r²SCAN run on Mn4Pt15Zn [P4/mmm] finished: spontaneous magnetization = 0.71 T, spin polarization at EF = 21 %
r2SCAN+U run on Pu7SbBr12 [R-3] finished: spontaneous magnetization = 0.62 T, spin polarization at EF = 100 %
r²SCAN run on Ba8PtAu2In [P2/m] finished: spontaneous magnetization = 0.009 T, spin polarization at EF = 7 %
r2SCAN+U+rVV10 run on LiMoBr6 [C2/m] finished: spontaneous magnetization = 0.053 T